Simulation summary

Crystal & Space group & System & Functional & Result \\
\hline
chalcopyrite In$_{0.5}$Ga$_{0.5}$P & I$\bar{4}$2d, tetragonal & under biaxial strain of +3% in the (001) plane, other dimensions fixed & DFT (PBEsol) & mean distance to the nearest neighbour 2.455 Å; shortest distance from Ga to its first shell of neighbours 2.411 Å; longest distance from Ga to its first shell of neighbours 2.411 Å \\
Na2CaOF2 & P4/mmm & - & DFT (PBE) & lattice constant a 4.709 Å; lattice constant c 4.595 Å; density 2.282 g/cm³; mean distance to the nearest neighbour 2.297 Å; shortest distance from Ca to its first shell of neighbours 2.297 Å; longest distance from Ca to its first shell of neighbours 2.355 Å \\